Computed values

At the HSE level, the (0001) surface of rhombohedral Y2O3 (yttrium oxide) [R-3c, no. 167] (5.1 Å film) shows a calculated band gap of 3.10 eV. When bulk Y2O3 (Ia-3) is measured, the band gap is 5.6 eV (approximate value).
According to GGA-PBE, ScGaN2 [P3m1] has a calculated band gap of 2.24 eV.